{"compound": "CaTaN2", "space_group": "R-3m", "method": "r2SCAN meta-GGA", "width of the transparency window above the lowest plasmon [eV]": 0.00, "width of the photon-energy range with indefinite permittivity [eV]": 0.47, "chroma √(a*² + b*²)": 2, "CIELAB L*": 57, "red–green coordinate a*": 2, "b*": 0.0}
{"compound": "La2PtP2", "space_group": "Pnma", "method": "r2SCAN meta-GGA", "magnetic moment [μB/atom]": 0.00}